With transition-state theory on r2SCAN+rVV10, we obtain for the reaction O-AlEt2* + H → O-AlEt(CH2CH2)* + H2 (hydrogen abstraction by a radical; following O-H* + AlEt3 → O-AlEt2* + C2H6; the grafted Al is bonded to one O and one OH of the surface) on α-cristobalite SiO$_2$(101) slab with 4.9 single Si–OH groups per square nanometer of surface (1.63 nm² cell) (remark: not checked against measurements) a base-10 logarithm of the forward reaction rate (s⁻¹ per vacant site) for the gaseous reactant at 1 Torr and 200 °C of 5.6, a base-10 logarithm of the forward reaction rate (s⁻¹ per vacant site) for the gaseous reactant at 1 Torr and 300 °C of 5.6 and a base-10 logarithm of the forward reaction rate (s⁻¹ per vacant site) for the gaseous reactant at 1 Torr and 400 °C of 5.5.
With transition-state theory on HSE06-D3(BJ)//r2SCAN+rVV10 with a ωB97M-V cluster correction, we obtain for the reaction GeH3SiH3(g) + H* → GeH3* + SiH4(g) (exchange with a surface group; the molecule's Ge atom gives one of its own H atoms to the leaving group, and takes the surface's) at a surface Ge atom next to Ge on (2×1) phase of H-capped Si(001) (2.36 nm² cell) (remark: not checked against measurements) a base-10 logarithm of the forward reaction rate (s⁻¹ per vacant site) for the gaseous reactant at 1 Torr and 400 °C of -6.9, a base-10 logarithm of the forward reaction rate (s⁻¹ per vacant site) for the gaseous reactant at 1 Torr and 600 °C of -4.6, a base-10 logarithm of the forward reaction rate (s⁻¹ per vacant site) for the gaseous reactant at 1 Torr and 800 °C of -3.1, a base-10 logarithm of the forward reaction rate (s⁻¹ per vacant site) for the gaseous reactant at 1 Torr and 1000 °C of -2.1, a log10 of the rate constant (s⁻¹) for reaction from the adsorbed state at 400 °C of 0.8 and a log10 of the rate constant (s⁻¹) for reaction from the adsorbed state at 600 °C of 3.8.
With transition-state theory on ωB97M-V//r2SCAN+rVV10 with a CCSD(T) cluster correction, we obtain for the etch step (*Si)3SiH + MeOH(g) → (*Si)3Si(OCH3) + H2(g) (MeOH replacing H) on Si(111) covered by 1 ML H (one per top Si atom) (1.15 nm² cell) (remark: r2SCAN+rVV10 missed its lab check on barriers) a log10 of the rate per vacant site in s⁻¹ for barrier crossing from the gas phase, 1 Torr and 25 °C of -22.7, a log10 of the rate per vacant site in s⁻¹ for barrier crossing from the gas phase, 1 Torr and 250 °C of -12.3, a log10 of the rate per vacant site in s⁻¹ for barrier crossing from the gas phase, 1 Torr and 600 °C of -6.6, a log10 of the rate constant (s⁻¹) from the adsorbed state at 25 °C of -15.4 and a log10 of the rate constant (s⁻¹) from the adsorbed state at 250 °C of -4.0.